With r²SCAN, we obtain for rhombohedral Bi3Ca13I9Se4 [R3] a V/N of 35 A^3/atom.

With r²SCAN, we obtain for triclinic Cl12Cr2In3KV [P1] a V/N of 24 A^3/atom.